Calculated properties

We ran r2SCAN with semicore states on an O atom (bonded to 1 In, 1 Ga and 2 Zn at 1.83 to 2.21 Å) in a-InGaZnO (In:Ga:Zn = 3:2:1) (sample 8, generated by quenching, no defect introduced) (remark: such values missed their lab check; a learned potential made the glass) and found that its ¹⁷O NMR quadrupolar coupling parameter C_Q is -4.09 MHz.

When an O atom (bonded to 3 Ga; 2.89 Å from the defect) at an O vacancy (charge 0; the missing O was bonded to 1 In and 2 Ga; nearest metals Ga at 1.3 Å, Ga at 1.8 Å, In at 2.4 Å, Ga at 3.3 Å and Ga at 3.6 Å) in amorphous In-Ga oxide (In:Ga = 1:5) is calculated with HSE06 on r2SCAN geometries (remark: such values missed their lab check; a learned potential made the glass), the ¹⁷O NMR quadrupolar coupling parameter C_Q is 4.52 MHz.

We ran HSE06 on r2SCAN geometries on an O atom (bonded to 4 In; 3.00 Å from the defect) at an O vacancy (charge 0; the missing O was bonded to 2 In and 2 Zn; nearest metals In at 1.7 Å, In at 2.0 Å, Zn at 2.1 Å, Zn at 2.5 Å and In at 3.6 Å) in a-In-Zn-O (cation ratio In:Zn = 1:1) (remark: such values missed their lab check; a learned potential made the glass) and found that its ¹⁷O NMR quadrupolar coupling parameter C_Q is -1.89 MHz.

We ran HSE06 on r2SCAN geometries on an O atom (bonded to 1 Ga and 3 Zn; 2.72 Å from the defect) at an O vacancy holding one H (charge +1; as H on metal; the missing O was bonded to 1 Ga and 2 Zn; nearest metals Zn at 1.7 Å, Zn at 1.9 Å, Ga at 2.4 Å, Zn at 2.8 Å and Zn at 2.8 Å) in a-Ga-Zn-O (cation ratio Ga:Zn = 1:5) (remark: such values missed their lab check; a learned potential made the glass) and found that its ¹⁷O NMR quadrupolar coupling parameter C_Q is -2.75 MHz.

When an O atom (bonded to 3 In at 2.01 to 2.19 Å) in a-InGaZnO (In:Ga:Zn = 3:1:1) (sample 8, generated by quenching, no defect introduced) is calculated with LAK on r2SCAN geometries (remark: such values missed their lab check; a learned potential made the glass), the ¹⁷O NMR quadrupolar coupling parameter C_Q is 5.74 MHz.

We ran HSE06 on r2SCAN geometries on an O atom (bonded to 3 Ga; 3.09 Å from the defect) at an O vacancy (charge 0; the missing O was bonded to 1 In and 2 Ga; nearest metals Ga at 1.6 Å, Ga at 1.6 Å, In at 2.3 Å, Ga at 3.5 Å and Ga at 3.8 Å) in amorphous In-Ga-Zn oxide (In:Ga:Zn = 2:3:1) (remark: such values missed their lab check; a learned potential made the glass) and found that its ¹⁷O NMR quadrupolar coupling parameter C_Q is 5.87 MHz.

We ran LAK on r2SCAN geometries on an O atom (bonded to 3 Ga; 3.18 Å from the defect) at an O vacancy (charge +2; the missing O was bonded to 3 Ga; nearest metals Ga at 1.8 Å, Ga at 2.4 Å, Ga at 2.6 Å, Ga at 2.9 Å and Ga at 3.3 Å) in amorphous Ga-Zn oxide (Ga:Zn = 5:1) (remark: such values missed their lab check; a learned potential made the glass; includes a lasting rearrangement of the glass) and found that its ¹⁷O NMR quadrupolar coupling parameter C_Q is 5.42 MHz.

When an O atom (bonded to 1 Ga and 2 Zn; 1.94 Å from the defect) at interstitial H (charge -1; as a hydroxyl; nearest metals Ga at 2.3 Å, Ga at 2.3 Å, Zn at 2.8 Å, Zn at 3.0 Å and In at 3.0 Å) in a-InGaZnO (In:Ga:Zn = 1:2:1) is calculated with DFT (r2SCAN) (remark: such values missed their lab check; a learned potential made the glass; metals trap two of the electrons, and in HSE06 such forms are almost never as stable as charge +1; includes a lasting rearrangement of the glass), the ¹⁷O NMR quadrupolar coupling parameter C_Q is 5.30 MHz and the EFG asymmetry parameter η is 0.37.

We ran DFT (r2SCAN) on an O atom (bonded to 3 Ga; 2.64 Å from the defect) at an O vacancy with one H 3.0 Å away (charge -1; as H on metal; the missing O was bonded to 3 Ga; the metals nearest to the vacant site are Ga at 1.5 Å, Ga at 1.8 Å, Ga at 2.3 Å, Ga at 3.2 Å and Ga at 3.5 Å) in non-crystalline Ga2O3 (remark: such values missed their lab check; a learned potential made the glass; metals trap two of the electrons) and found that its ¹⁷O NMR quadrupolar coupling parameter C_Q is 5.35 MHz and its EFG asymmetry parameter η is 0.46.

When an O atom (bonded to 4 Zn; 3.77 Å from the defect) at interstitial H (charge -1; as H on metal; nearest metals Zn at 1.6 Å, In at 1.9 Å, Ga at 3.4 Å, Zn at 3.5 Å and Zn at 3.5 Å) in a-InGaZnO (In:Ga:Zn = 2:1:2) is calculated with LAK on r2SCAN geometries (remark: such values missed their lab check; a learned potential made the glass; usually not the lowest form at this charge), the ¹⁷O NMR quadrupolar coupling parameter C_Q is 1.14 MHz.

We ran DFT (r2SCAN) on an O atom (of a hydroxyl; neighbours Zn at 1.98 Å (which has 4 O), In at 2.23 Å (6 O); H at 0.980 Å; 0.98 Å from the defect) at interstitial H (charge -1; as a hydroxyl; nearest metals Zn at 2.4 Å, Zn at 2.5 Å, In at 2.7 Å, In at 3.0 Å and Zn at 3.1 Å) in a-InGaZnO (In:Ga:Zn = 5:1:3) (remark: such values missed their lab check; a learned potential made the glass; it may ionize in a larger cell; metals trap two of the electrons, and in HSE06 such forms are almost never as stable as charge +1) and found that its ¹⁷O NMR quadrupolar coupling parameter C_Q is -5.90 MHz and its EFG asymmetry parameter η is 0.25.

When an O atom (bonded to 1 In and 2 Zn at 1.91 to 2.09 Å) in amorphous In-Zn oxide (In:Zn = 1:3) (defect-free, quenched sample 6) is calculated with LAK on r2SCAN geometries (remark: such values missed their lab check; a learned potential made the glass), the ¹⁷O NMR quadrupolar coupling parameter C_Q is 4.78 MHz.

When an O atom (bonded to 2 In and 1 Ga; 2.57 Å from the defect) at an O vacancy (charge 0; the missing O was bonded to 1 In and 2 Ga; nearest metals In at 1.2 Å, Ga at 1.6 Å, Ga at 3.2 Å, Ga at 3.3 Å and Ga at 3.4 Å) in a-InGaZnO (In:Ga:Zn = 1:4:1) is calculated with LAK on r2SCAN geometries (remark: such values missed their lab check; a learned potential made the glass; includes a lasting rearrangement of the glass), the ¹⁷O NMR quadrupolar coupling parameter C_Q is 4.95 MHz.

When an O atom (bonded to 4 In at 2.15 to 2.34 Å) in non-crystalline In2O3 (sample 6, generated by quenching, no defect introduced) is calculated with r2SCAN with semicore states (remark: such values missed their lab check; a learned potential made the glass), the ¹⁷O NMR quadrupolar coupling parameter C_Q is 3.49 MHz.

We ran HSE06 on r2SCAN geometries on an O atom (bonded to 4 In; 3.28 Å from the defect) at an O vacancy with one H 3.7 Å away (charge -1; as H on metal; the missing O was bonded to 1 In and 2 Zn; the metals nearest to the vacant site are Zn at 1.7 Å, In at 1.8 Å, Zn at 1.8 Å, Zn at 3.0 Å and In at 3.4 Å) in a-In-Zn-O (cation ratio In:Zn = 2:1) (remark: such values missed their lab check; a learned potential made the glass; it may ionize in a larger cell; metals trap two of the electrons, and in HSE06 such forms are almost never as stable as charge +1) and found that its ¹⁷O NMR quadrupolar coupling parameter C_Q is -2.47 MHz.

When an O atom (bonded to 2 Ga and 1 Zn; 2.89 Å from the defect) at interstitial H (charge -1; as a hydroxyl; nearest metals Ga at 2.4 Å, Zn at 2.5 Å, Zn at 2.5 Å, Zn at 2.7 Å and Zn at 2.7 Å) in a-Ga-Zn-O (cation ratio Ga:Zn = 1:2) is calculated with DFT (r2SCAN) (remark: such values missed their lab check; a learned potential made the glass; metals trap two of the electrons, and in HSE06 such forms are almost never as stable as charge +1; includes a lasting rearrangement of the glass), the ¹⁷O NMR quadrupolar coupling parameter C_Q is 2.54 MHz and the EFG asymmetry parameter η is 0.55.

We ran r2SCAN with semicore states on an O atom (bonded to 1 Ga and 2 Zn at 1.83 to 1.95 Å) in a-Ga-Zn-O (cation ratio Ga:Zn = 2:1) (sample 8, generated by quenching, no defect introduced) (remark: such values missed their lab check; a learned potential made the glass) and found that its ¹⁷O NMR quadrupolar coupling parameter C_Q is 5.19 MHz.

We ran LAK on r2SCAN geometries on an O atom (bonded to 2 Ga and 2 Zn; 3.87 Å from the defect) at an O vacancy holding two H (charge +2; as one H on metal and a hydroxyl; the missing O was bonded to 2 Ga and 1 Zn; nearest metals Ga at 1.7 Å, Ga at 1.9 Å, Zn at 2.3 Å, Zn at 2.7 Å and Ga at 3.4 Å) in a-Ga-Zn-O (cation ratio Ga:Zn = 1:1) (remark: such values missed their lab check; a learned potential made the glass) and found that its ¹⁷O NMR quadrupolar coupling parameter C_Q is 2.46 MHz.

When an O atom (bonded to 1 In, 1 Ga and 1 Zn; to 2 In, 1 Ga and 1 Zn without the defect; 2.39 Å from the defect) at an O vacancy (charge +2; the missing O was bonded to 2 In and 1 Zn; nearest metals Zn at 2.3 Å, In at 2.3 Å, In at 2.8 Å, In at 3.1 Å and In at 3.2 Å) in amorphous In-Ga-Zn oxide (In:Ga:Zn = 2:1:3) is calculated with HSE06 on r2SCAN geometries (remark: such values missed their lab check; a learned potential made the glass), the ¹⁷O NMR quadrupolar coupling parameter C_Q is 4.95 MHz.

We ran LAK on r2SCAN geometries on an O atom (bonded to 1 In and 2 Ga; 2.70 Å from the defect) at an O vacancy holding two H (charge 0; as two H on metals; the missing O was bonded to 2 In and 2 Ga; nearest metals In at 1.9 Å, Ga at 2.1 Å, In at 2.1 Å, Ga at 2.9 Å and Ga at 3.4 Å) in a-In-Ga-O (cation ratio In:Ga = 2:1) (remark: such values missed their lab check; a learned potential made the glass; includes a lasting rearrangement of the glass) and found that its ¹⁷O NMR quadrupolar coupling parameter C_Q is -4.39 MHz.

We ran HSE06 on r2SCAN geometries on an O atom (of a hydroxyl; neighbours Ga at 2.12 Å (which has 5 O), In at 2.19 Å (6 O), In at 2.29 Å (6 O); H at 0.986 Å; 0.99 Å from the defect) at interstitial H (charge +1; as a hydroxyl; nearest metals Ga at 2.7 Å, Ga at 2.7 Å, In at 2.8 Å, In at 2.8 Å and In at 3.0 Å) in a-InGaZnO (In:Ga:Zn = 4:1:1) (remark: such values missed their lab check; a learned potential made the glass) and found that its ¹⁷O NMR quadrupolar coupling parameter C_Q is -5.07 MHz and its EFG asymmetry parameter η is 0.27.

We ran r2SCAN with semicore states on an O atom (bonded to 4 In at 2.10 to 2.21 Å) in amorphous In-Ga oxide (In:Ga = 3:1) (defect-free, quenched sample 8) (remark: such values missed their lab check; a learned potential made the glass) and found that its ¹⁷O NMR quadrupolar coupling parameter C_Q is 2.66 MHz.

When an O atom (bonded to 4 Zn; 3.78 Å from the defect) at interstitial H (charge +1; as a hydroxyl; nearest metals Zn at 2.3 Å, Zn at 2.4 Å, In at 2.5 Å, In at 2.7 Å and Zn at 2.9 Å) in a-In-Zn-O (cation ratio In:Zn = 1:5) is calculated with DFT (r2SCAN) (remark: such values missed their lab check; a learned potential made the glass), the ¹⁷O NMR quadrupolar coupling parameter C_Q is 1.94 MHz and the EFG asymmetry parameter η is 0.17.

We ran DFT (r2SCAN) on an O atom (bonded to 2 Ga and 1 Zn; 3.35 Å from the defect) at an O vacancy (charge 0; the missing O was bonded to 2 In and 1 Ga; nearest metals In at 1.3 Å, In at 1.8 Å, Ga at 2.9 Å, Zn at 3.3 Å and Zn at 3.5 Å) in amorphous In-Ga-Zn oxide (In:Ga:Zn = 1:3:2) (remark: such values missed their lab check; a learned potential made the glass) and found that its ¹⁷O NMR quadrupolar coupling parameter C_Q is 5.02 MHz and its EFG asymmetry parameter η is 0.38.

We ran DFT (r2SCAN) on an O atom (bonded to 2 In, 1 Ga and 1 Zn; 3.78 Å from the defect) at an O vacancy holding one H (charge -1; as H on metal; the missing O was bonded to 1 In, 2 Ga and 1 Zn; nearest metals Ga at 1.5 Å, Zn at 1.7 Å, In at 2.4 Å, Ga at 2.5 Å and Ga at 2.9 Å) in non-crystalline InGaZnO4 (remark: such values missed their lab check; a learned potential made the glass; it may ionize in a larger cell; metals trap two of the electrons, and in HSE06 such forms are almost never as stable as charge +1) and found that its ¹⁷O NMR quadrupolar coupling parameter C_Q is -3.70 MHz and its EFG asymmetry parameter η is 0.11.

When an O atom (bonded to 3 In and 1 Zn; 2.81 Å from the defect) at an O vacancy holding one H (charge +1; as H on metal; the missing O was bonded to 3 In and 1 Ga; nearest metals Ga at 1.8 Å, In at 2.2 Å, In at 2.5 Å, In at 2.8 Å and In at 3.6 Å) in a-InGaZnO (In:Ga:Zn = 10:1:1) is calculated with LAK on r2SCAN geometries (remark: such values missed their lab check; a learned potential made the glass; the structure isn't a minimum in HSE06), the ¹⁷O NMR quadrupolar coupling parameter C_Q is 1.19 MHz.

When an O atom (neighbours In at 2.17 Å (which has 6 O), In at 2.18 Å (4 O), In at 2.21 Å (6 O), In at 2.25 Å (5 O); 2.41 Å from the defect) at an O vacancy (charge 0; the missing O was bonded to 4 In; nearest metals In at 1.9 Å, In at 1.9 Å, In at 2.3 Å, In at 2.4 Å and In at 3.8 Å) in a-In-Zn-O (cation ratio In:Zn = 5:1) is calculated with DFT (r2SCAN) (remark: such values missed their lab check; a learned potential made the glass; it may ionize in a larger cell), the ¹⁷O NMR quadrupolar coupling parameter C_Q is 1.68 MHz and the EFG asymmetry parameter η is 0.53.

When an O atom (bonded to 4 Zn; 3.33 Å from the defect) at an O vacancy (charge +2; the missing O was bonded to 1 In, 1 Ga and 2 Zn; nearest metals Ga at 2.2 Å, Zn at 2.2 Å, Zn at 2.3 Å, In at 2.5 Å and Zn at 2.9 Å) in a-InGaZnO (In:Ga:Zn = 1:3:6) is calculated with HSE06 on r2SCAN geometries (remark: such values missed their lab check; a learned potential made the glass), the ¹⁷O NMR quadrupolar coupling parameter C_Q is -2.95 MHz.

We ran HSE06 on r2SCAN geometries on an O atom (bonded to 1 In and 2 Ga; 2.78 Å from the defect) at interstitial H (charge -1; as H on metal; nearest metals Ga at 1.6 Å, In at 2.0 Å, Ga at 2.7 Å, In at 2.7 Å and Ga at 3.3 Å) in a-In-Ga-O (cation ratio In:Ga = 1:1) (remark: such values missed their lab check; a learned potential made the glass; usually not the lowest form at this charge) and found that its ¹⁷O NMR quadrupolar coupling parameter C_Q is 5.33 MHz.

When an O atom (bonded to 3 Ga; 3.50 Å from the defect) at interstitial H (charge -1; as a hydroxyl; nearest metals Ga at 2.5 Å, Ga at 2.6 Å, In at 2.8 Å, In at 3.0 Å and In at 3.1 Å) in a-In-Ga-O (cation ratio In:Ga = 1:2) is calculated with LAK on r2SCAN geometries (remark: such values missed their lab check; a learned potential made the glass; metals trap two of the electrons, and in HSE06 such forms are almost never as stable as charge +1; includes a lasting rearrangement of the glass), the ¹⁷O NMR quadrupolar coupling parameter C_Q is 5.36 MHz.

When an O atom (bonded to 1 In and 3 Zn; 3.19 Å from the defect) at an O vacancy holding two H (charge +2; as one H on metal and a hydroxyl; the missing O was bonded to 2 In and 2 Zn; nearest metals Zn at 1.9 Å, In at 2.4 Å, Zn at 2.7 Å, In at 2.7 Å and Zn at 3.1 Å) in a-In-Zn-O (cation ratio In:Zn = 1:2) is calculated with HSE06 on r2SCAN geometries (remark: such values missed their lab check; a learned potential made the glass), the ¹⁷O NMR quadrupolar coupling parameter C_Q is -3.09 MHz.